DFT results

crystal	symmetry	method	remark	energy of mixing from Ag6InSb and Pd6InSb in the I4/mmm structure [meV/atom]
Ag3Pd3InSb	Imm2, orthorhombic	r2SCAN	doubtful: the cell and its end members may not have kept one structure	-66.12